r²SCAN+rVV10 run on polar orthorhombic (Pca21) HfO2, (111) film at -3% biaxial strain (remark: not checked against measurements) finished: theoretical energy band gap = 4.9 eV
LAK on r²SCAN geometries run on low-density amorphous InGaZnO₄ (5.24 g/cm³), O atom (bonded to 2 Ga and 1 Zn; 3.59 Å from the defect) at an O vacancy (charge 0; the missing O was bonded to 1 In, 2 Ga and 1 Zn; nearest metals Zn at 1.7 Å, Ga at 1.8 Å, Ga at 1.9 Å, In at 2.5 Å and Zn at 3.7 Å) (remark: such values missed their lab check; a learned potential made the glass) finished: ¹⁷O C_Q = 3.38 MHz
HSE06 ΔSCF on r²SCAN geometries run on In₂O₃ in the amorphous phase, In atom (with a share of the trapped electrons; neighbours O at 2.12, 2.17, 2.20 and 2.26 Å; nearest metal In at 3.04 Å; 4.05 Å from the defect) at interstitial H (charge -1; as a hydroxyl; nearest metals In at 2.6 Å, In at 2.7 Å, In at 2.8 Å, In at 2.9 Å and In at 2.9 Å) (remark: not checked against measurements; a learned potential made the glass; it may ionize in a larger cell; metals trap two of the electrons, and in HSE06 such forms are almost never as stable as charge +1; includes a lasting rearrangement of the glass; without the cell's charged background, about 0.2 eV higher per unit of positive charge) finished: In 3d core-level binding energy shift relative to the In average in the defect-free film = -0.58 eV
HSE06 run on cubic BAs (F-43m), interstitial Ru (remark: a lower state may be missing; less sure for a partly filled d or f shell; this method missed its lab check) finished: ε(+1/0) − E_v = 0.43 eV, E_c − ε(+1/0) = 1.40 eV, ε(0/−1) − E_v = 1.69 eV, E_c − ε(0/−1) = 0.13 eV
DD-r²SCAN run on sapphire (Al₂O₃), Br substituting for O, net spin 1 μB at charge +2 and 0 μB at charge +1, in a metastable form at charge +1 (remark: one charge is never the lowest (negative U)) finished: total mass-weighted distortion ΔQ (+2/+1) = 1.95 amu^½ Å, largest shift in atomic position between the relaxed +2 and +1 charge states = 0.20 Å
binary-encounter-Bethe (BEB) theory on Hartree-Fock orbitals with an ωB97M-V threshold run on gaseous W(OMe)4, name: tetramethoxotungsten (remark: not checked against measurements; its ionization threshold is unsure; Hartree-Fock's electronic state may differ from DFT's) finished: electron-impact TICS at 50 eV = 20.0 Å², electron-impact TICS at 70 eV = 21.8 Å², electron-impact TICS at 100 eV = 21.8 Å², electron-impact TICS at 200 eV = 18.0 Å², electron-impact TICS at 500 eV = 10.9 Å², electron-impact TICS at 1000 eV = 6.69 Å²
r²SCAN run on Al₆Re (Cmcm, no. 63) (remark: not checked against measurements) finished: ballistic conductance per unit area across the (111) plane = 0.258 ×10¹⁵ S/m², average Sharvin conductance per unit area over all plane orientations = 0.262 ×10¹⁵ S/m²
r²SCAN run on amorphous In-Ga-Zn oxide (In:Ga:Zn = 5:1:3), Ga atom (bonded to 5 O; 3.26 Å from the defect) at interstitial H (charge +1; as a hydroxyl; nearest metals In at 2.5 Å, In at 2.7 Å, Zn at 2.8 Å, In at 2.9 Å and In at 3.0 Å) (remark: not checked against measurements; a learned potential made the glass; without the cell's charged background, about 0.2 eV higher per unit of positive charge; with the core hole its sign may differ) finished: initial-state ΔBE(Ga 1s) vs. the Ga mean in the defect-free film = 0.23 eV, change in the atom's initial-state Ga 1s binding energy on introducing the defect = 0.02 eV